crystal & space group & case & functional & work function Φ [eV] \\
\hline
rock-salt neptunium monotelluride & - & (110) facet, d$_{slab}$ = 6.5 Å & r²SCAN+SOC & 3.2 \\
Sc7Rh2Se2 & Imm2 & (010) surface, 14.0 Å film & r2SCAN & 3.8 \\
YTi2Ir2 & - & (100) film, about 8 Å thick (on the ordered crystal's own axes), with Co for the outermost Ir & r2SCAN & 3.3 \\
MgScGa & P-62m & (10-10) surface, 18.1 Å film & r²SCAN+D3(BJ)-ATM & 3.5 \\